Calculated properties

α-cristobalite SiO2(101) at a surface chlorine coverage of 4.9 nm⁻², surface Cl atom (bonded to Ga of the adsorbate; 0.7 Å above the adsorbate-free surface's top heavy atom) beside reacted GaMe3 (split into C2H6ClGa (with Cl from the slab, with no bond to the surface) and CH3 (on Si)), coverage 0.61 per nm² by r2SCAN ΔSCF on r2SCAN+rVV10 geometries (remark: its lab check passed, but had no case like this; other products may be lower) → Cl 2p3/2 core-level binding energy (CLBE, from the surface's pre-adsorption vacuum level, aligned to one measured peak) 204.13 eV